DFT results

Sc3AlN4 in P-43m, -1.5% uniaxial strain along [110] by SevenNet-0+D3(BJ) (machine-learned potential) -> lowest optical phonon at the zone centre (negative if imaginary) 207.7 cm⁻¹
ScNbO4 in P21 by SevenNet-l3i5 (machine-learned potential) -> lowest optical phonon at the zone centre (negative if imaginary) 108.1 cm⁻¹
IrHf2VO8 in Cmm2 by MACE-MPA-0 (machine-learned potential) -> lowest optical phonon at the zone centre (negative if imaginary) 92.92 cm⁻¹
MgZn2Te3 in Imm2, under biaxial strain of +3% in the (001) plane by PBEsol -> lowest optical phonon at the zone centre (negative if imaginary) 52.24 cm⁻¹
Ba2TiMoO6 in Fm-3m by PBEsol -> lowest optical phonon at the zone centre (negative if imaginary) 125.6 cm⁻¹
LaAu2 in P6/mmm by PET-OMat-S (machine-learned potential) -> lowest optical phonon at the zone centre (negative if imaginary) 51.69 cm⁻¹
tetragonal ZrO2, under biaxial strain of -3.6% in the (110) plane by PBE -> lowest optical phonon at the zone centre (negative if imaginary) 128.6 cm⁻¹, mean electronic relative permittivity 5.588, long-wavelength refractive index (mean over directions) 2.364; vs experiment: ZrO2 (tetragonal, P42/nmc): refractive index = 2.05 (film, visible region, approximate); unstrained ZrO2 (tetragonal, P42/nmc): electronic permittivity = 4.9 (average over directions)
wurtzite CdS in P6_3mc, under biaxial strain of +2% in the (10-10) plane by PBEsol -> lowest optical phonon at the zone centre (negative if imaginary) 43.40 cm⁻¹